At the PBEsol level, a neutral Hf-on-Ti antisite (next to 4 C and 2 N) in HfTi3C2N2 (P4/mmm) (32-atom cell) shows a density of states N(E) averaged over approximately EF ± 0.4 eV of 0.296 states/eV per atom.
At the PBEsol level, neutral N_i in Pd4Hf3Mg (P4/mmm) (32-atom supercell) shows a density of states N(E) averaged over approximately EF ± 0.4 eV of 0.753 states/eV per atom.
According to r2SCAN+D3(BJ)+SOC, neutral Al_Ga in Al2GaAu3 (P2_1/m) (24-atom supercell) has a density of states N(E) averaged over approximately EF ± 0.4 eV of 0.257 states/eV per atom.
According to HSE06, SnInHf4 (P4/mcc) has a density of states N(E) averaged over approximately EF ± 0.4 eV of 0.504 states/eV per atom.
At the optB88-vdW level, neutral v_Si (site 1 of 4) in Sn4Si4C5Ge3 (P1) (32-atom supercell) shows a density of states N(E) averaged over approximately EF ± 0.4 eV of 0.154 states/eV per atom.
At the PBEsol level, Zn4CsAs3 (P4/mmm) shows a density of states N(E) averaged over approximately EF ± 0.4 eV of 0.083 states/eV per atom.
According to MS-B86bl, Zn3Cu2Ca (P6/mmm) has a density of states N(E) averaged over approximately EF ± 0.4 eV of 0.422 states/eV per atom.
According to PBEsol, Mo substituting for Zr (15-fold site) in MgZr3N (Cmcm) (1 in 18) has a density of states N(E) averaged over approximately EF ± 0.4 eV of 0.658 states/eV per atom.
According to LDA, PdPS (P213) has a density of states N(E) averaged over approximately EF ± 0.4 eV of 0.433 states/eV per atom.
According to PBEsol, Ga substituting for Si (site 2 of 2) in W2TiSi2C5 (P3m1) (1 in 8) has a density of states N(E) averaged over approximately EF ± 0.4 eV of 0.377 states/eV per atom.
According to PBEsol, neutral v_Mg (14-fold site) in AlPd4Mg3 (I4/mmm) (32-atom supercell) has a density of states N(E) averaged over approximately EF ± 0.4 eV of 0.375 states/eV per atom.
At the r2SCAN level, CuMg7Si4 (P-1) (dopants close together) shows a density of states N(E) averaged over approximately EF ± 0.4 eV of 0.245 states/eV per atom and a pair interaction energy E_int (negative values indicate attraction) of -0.106 eV.
At the r2SCAN level, LaTa2Ge2C (P4/mmm) shows a density of states N(E) averaged over approximately EF ± 0.4 eV of 0.515 states/eV per atom.
According to HISS, neutral v_Hf (next to 6 Hf, 2 Ir and 6 Zn) in Zn3IrHf4 (Pmmm) (32-atom supercell) has a density of states N(E) averaged over approximately EF ± 0.4 eV of 0.323 states/eV per atom.
At the r2SCAN+rVV10 level, Cr6HfP4 (P-6m2) shows a density of states N(E) averaged over approximately EF ± 0.4 eV of 0.950 states/eV per atom.
According to r2SCAN, neutral v_Sr in PtCa3Sr (Pm-3m) (40-atom supercell) has a density of states N(E) averaged over approximately EF ± 0.4 eV of 0.661 states/eV per atom.